Calculated properties

RbNaAgAs (P21/m) by r2SCAN with spin–orbit coupling -> r2SCAN gap with the coupling 1.06 eV
Ba₄GeBi₄ (P4₂/nmc) by r2SCAN+rVV10 -> plasma frequency 0.62 eV, rms Fermi velocity 2.12 ×10⁵ m/s, resistivity times mean free path 299 ×10⁻¹⁶ Ω m², lowest plasma frequency 0.39 eV, highest plasma frequency 0.70 eV, resistivity times mean free path along best axis 238 ×10⁻¹⁶ Ω m²